| compound | space group | case | functional | result |
|---|---|---|---|---|
| Np2Li7N6 | Cmmm, orthorhombic | - | DFT (r2SCAN) | volume 13.4 Å³ per atom |
| ThTe2 | P-3m1 | compare: structure | DFT (LDA) | volume in LDA 37.26 Å³ per atom; formation energy in LDA -1.046 eV per atom |